Simulation summary

Q: What does DFT (r2SCAN) give for the (110) surface of Au<sub>4</sub>Ag<sub>4</sub>Sn in I4/mmm (6.3-Å-thick slab)?
A: The γ<sub>surf</sub> is 1.10 J m⁻².

Q: What does MS-B86bl give for the (11-20) surface of ZrAgAl in P-6m2 (11.2-Å-thick slab) (remark: doubtful: it includes the strain energy of another functional's geometry)?
A: The γ<sub>surf</sub> is 1.62 J m⁻².

Q: What does r²SCAN-L give for HfB12 in Fm-3m?
A: The mean density of states in a window of roughly ±0.4 eV centred on E<sub>F</sub> is 0.098 states/eV per atom.

Q: What does AM05 give for HfNi<sub>12</sub>Al<sub>3</sub> in P4/mmm?
A: The mean density of states in a window of roughly ±0.4 eV centred on E<sub>F</sub> is 0.948 states/eV per atom, the spin polarization near the Fermi level is -14.96 % and the largest atomic spin magnetic moment is 0.199 μB.